First-principles data

Task: estimate the r²SCAN on r²SCAN+rVV10 geometries result for a C atom (in C10H14InO4; bonded to H and 2 C; one of 2 alike) of the adsorbed product of the step O-H* + In(acac)3 → O-In(acac)2* + Hacac on amorphous InGaZnO4 with 6.9 OH per nm² (coverage 0.86 per nm²) (remark: one small patch, and a learned potential made the glass; the surface is metastable, as it has a lower form; the product may have lower forms).
Answer: net Bader charge of the carbon atom in the ground state -0.04 e, Bader charge on C in the core-hole state, including the charge of the hole -1.29 e, adsorbate's uptake of Bader electrons in response to core ionisation (overstates the charge transfer) 0.13 and range of initial-state C 1s core-level shifts among like atoms (max − min) 0.21 eV

Task: estimate the G0W0 from r²SCAN + r²SCAN+rVV10 relaxation energies result for Ru incorporated on the Cd sublattice in wurtzite cadmium selenide [P63mc, hexagonal] (remark: spin-orbit coupling matters here, and is left out; less sure for a partly filled d or f shell; not converged with the cell's size; not checked against measurements).
Answer: (+1/+2) thermodynamic transition level above the valence band edge 0.73 eV

Task: estimate the RPBE result for the Σ3 asymmetric [1-10] tilt GB with boundary planes (11-1) and (-1-15) in CsCl-type RuAl (remark: not checked against measurements).
Answer: work of separation (W_sep) 3.76 J/m2

Task: estimate the B2GP-PLYP-D3(BJ)//ωB97X-D3(BJ) result for the gas-phase ion-pair formation e⁻ + BH(OiPr) → BH⁻ + OiPr⁺ (rearranged) + e⁻ (remark: not checked against measurements).
Answer: 0 K thermochemical threshold energy 10.74 eV